DFT results

[PBEsol] Be₃CdSe₂Te₂ (space group C2, No. 5): bulk modulus B0 = 62 GPa